Calculated properties

TaCo<sub>3</sub>Si<sub>5</sub> (#119)
functional: PET-OMat-S (machine-learned potential)
elastic stiffness coefficient c<sub>44</sub>: 46.50 GPa
Poisson's ratio (Hill): 0.350
longitudinal wave velocity of the polycrystalline aggregate: 6.131 km/s
polycrystalline transverse sound velocity: 2.948 km/s
Debye temperature from elastic constants: 412.7 K

NbCu (#129)
functional: SevenNet-l3i5 (machine-learned potential)
remark: doubtful: the cell is unstable against strain in DFT
elastic stiffness coefficient c<sub>44</sub>: 59.15 GPa
Poisson's ratio (Hill): 0.383

Pd<sub>3</sub>In (#221)
functional: LDA
elastic stiffness coefficient c<sub>44</sub>: 80.54 GPa
Poisson's ratio (Hill): 0.378
longitudinal wave velocity of the polycrystalline aggregate: 4.670 km/s
polycrystalline transverse sound velocity: 2.066 km/s
Debye temperature from elastic constants: 280.3 K

CoNiAl6 (P-6m2)
functional: MACE-MPA-0 (machine-learned potential)
elastic stiffness coefficient c<sub>44</sub>: 47.18 GPa
Poisson's ratio (Hill): 0.373

Mg<sub>2</sub>BiI (#123)
functional: r2SCAN
elastic stiffness coefficient c<sub>44</sub>: 24.71 GPa

MnCo<sub>2</sub> (#227), same cell size and shape as TiCo<sub>2</sub>
functional: PBEsol
elastic stiffness coefficient c<sub>44</sub>: 91.78 GPa
maximum local spin moment: 3.367 Bohr magnetons
Poisson's ratio (Hill): 0.331
longitudinal wave velocity of the polycrystalline aggregate: 5.720 km/s
polycrystalline transverse sound velocity: 2.872 km/s
Debye temperature from elastic constants: 422.6 K

Na<sub>2</sub>BeSnP<sub>2</sub> (#156), same cell size and shape as Na<sub>2</sub>BeGeP<sub>2</sub>
functional: SevenNet-l3i5 (machine-learned potential)
elastic stiffness coefficient c<sub>44</sub>: 13.53 GPa
Poisson's ratio (Hill): 0.331
longitudinal wave velocity of the polycrystalline aggregate: 5.346 km/s
polycrystalline transverse sound velocity: 2.688 km/s
Debye temperature from elastic constants: 332.6 K

Ba<sub>5</sub>Si (#123)
functional: PET-OMat-S (machine-learned potential)
elastic stiffness coefficient c<sub>44</sub>: 8.03 GPa
Poisson's ratio (Hill): 0.234
longitudinal wave velocity of the polycrystalline aggregate: 2.313 km/s
polycrystalline transverse sound velocity: 1.362 km/s
Debye temperature from elastic constants: 119.9 K